monoclinic MnSr2KBr8 (P2/m) / DFT-HSE06 / theoretical Eg^dir: 1.28 eV
C4H10BrNO (P21/c) / DFT-HSE06 / theoretical energy gap: 6.19 eV
orthorhombic Ni10YSr (Pmmm) / DFT-r2SCAN / cell volume per atom: 13.7 Å^3/atom
orthorhombic Pu2NiCsSe4 (Cmcm) / r²SCAN+rVV10 / cell volume per atom: 27.8 Å^3/atom
tetragonal Ti4N5 (I4/m) / DFT-r2SCAN / titanium electric field gradient (Vzz): -3.13 ×10²¹ V/m² / EFG asymmetry parameter η at the Ti site: 0.76 / abs(CQ) for Ti: 18.7 MHz / highest-frequency Ti NQR line: 3.76 MHz
triclinic C6H3KN8O9 (P-1) / r²SCAN+rVV10 / energy separation ΔE to the next valence band: 0.16 eV
hexagonal Sn4Zn2Li3 (P6_3/mmc) / DFT-r2SCAN / ΔEf: -0.28 eV/atom
Ni2B (Fddd) / DFT-r2SCAN / ρλ along the worst axis: 16.5 ×10⁻¹⁶ Ω m²
Rb2Si3B2O10 (Fdd2) / r²SCAN+SOC / VB spin splitting: 0.00 meV / spin-splitting energy ΔE (CB): 0.00 meV
orthorhombic Cu3CoZr4 (Pmm2) / DFT-r2SCAN / ρλ along the worst axis: 56.4 ×10⁻¹⁶ Ω m²
tetragonal IrTiY (P4/nmm) / DFT-r2SCAN / λ_dip (reflectance): 540 nm / minimum reflectance of the dip: 31 %
rhombohedral IrSr8Ba6 (R-3) / DFT-r2SCAN / iridium site moment: -0.05 μB